Computed values

4H-SiC, Ni_i center, μ_tot(q = +2) = 2 μB, μ_tot(q = +1) = 1 μB, q = +1 in a metastable atomic configuration by DD-r²SCAN (remark: such values missed their lab check) → vertical emission energy if radiative (electron capture at charge +2) 2.23 eV, vertical photoionization energy (electron release from charge +1) 3.34 eV, vertical emission energy if radiative (hole capture at charge +1) 0.16 eV, vertical photoionization energy (hole release from charge +2) 1.27 eV
TiAl2 (Cmmm, #65), Al_i center, with lattice parameters ordered a < b by PBEsol + dilute-defect thermodynamics (remark: not checked against measurements; a host atom left its site as it relaxed) → effective formation energy at low temperature (stoichiometric crystal) 3.89 eV